Calculated properties

HSE06 hybrid DFT run on C on Si's site near the interface of nitrided SiO2 on the polar faces of 4H-SiC, 5.8 Å into the 4H-SiC from interface 1, the Si face, (0001), of 4H-SiC against nitrided SiO2, at a site bonded to 4 C (remark: one site in one model; one charge is only metastable; this method missed its lab check) finished: -1/-2 trap level above the valence band edge of amorphous SiO2 = 5.82 eV, (-1/-2) charge transition level below the CBM of amorphous SiO2 = 1.65 eV
HSE06 hybrid DFT run on regular Si–Si linkage near the (001) Si/SiO2 interface (model #2), Si side of interface 1, 1.9 Å in, 2×O + 2×Si bonding (remark: one site in one model; one charge is only metastable; this method missed its lab check) finished: +2/0 trap level above the valence band edge of amorphous SiO2 = 3.01 eV, (+2/0) charge transition level below the CBM of amorphous SiO2 = 4.46 eV, Fermi energy relative to the Si VBM at which charge states +1 and 0 are equally stable = -1.34 eV, E_C − E_t (+1/0, Si) = 2.46 eV, +1/0 trap level above the valence band edge of amorphous SiO2 = 2.42 eV, (+1/0) charge transition level below the CBM of amorphous SiO2 = 5.05 eV